Simulation summary

Zr5TiO6 (P-6, No. 174)
functional: DFT-LDA
remark: doubtful: it includes the strain energy of another functional's geometry
ΔE_mix vs. P-62m TiO and P-62m ZrO: 23.09 meV atom⁻¹

ZrTiO2 (P321, No. 150)
functional: RPA@r²SCAN
ΔE_mix vs. P-62m TiO and P-62m ZrO: 32.20 meV atom⁻¹